Computed values

Crystal	Method	Interface energy [J/m²]
Lu5Si3 contact on AlN(000-1)	DFT-r2SCAN	1.56